CH2CCCCH2(a) → CH2CCCCH(a) + H(a) on CoSi2(110)-Co/Si / RPBE//rev-vdW-DF2 / activation barrier relative to the adsorbed reactant 0.75 eV / energy of the activated complex relative to the reactant in the gas phase -1.11 eV
the reaction Al(N(CH3)2)3Cl* → Al(N(CH3)2)2Cl* + N(CH3)2* on Al/Co-terminated CoAl(110) / optB88-vdW//rev-vdW-DF2 (remark: the same calculation in rev-vdW-DF2 missed its lab check; the program warned about an electronic state) / activation barrier relative to the adsorbed reactant 0.52 eV
*OSiO → *SiO + *O on TaSi2(10-12) (Si-terminated) / optB88-vdW//rev-vdW-DF2 (remark: the same calculation in rev-vdW-DF2 missed its lab check) / activation barrier relative to the adsorbed reactant 0.56 eV
reaction Mo((CH3)3CN)2(N(CH3)2)(NH3)* → Mo((CH3)3CN)2(NH3)* + N(CH3)2* on Mo/N-terminated β-Mo2N(001) / optB88-vdW//rev-vdW-DF2 (remark: the same calculation in rev-vdW-DF2 missed its lab check; the program warned about an electronic state; the barrier may be too low, as DFT didn't follow the whole path) / activation barrier relative to the adsorbed reactant 0.94 eV